1. aqueous [Ru(HO2)(OH)4(H2O)]⁻, octahedral, triplet, ligand bound by 1 O, protonated at O; ligand, in any protonation state: peroxide: ωB97M-V/SMD//B3LYP-D4 with no outer waters Wiberg bond index between Ru and the ligand O atom 0.63, minimum Ru–OH Wiberg bond order 0.52, highest WBI among the Ru–OH bonds 0.63, Ru–O(H2O) WBI 0.23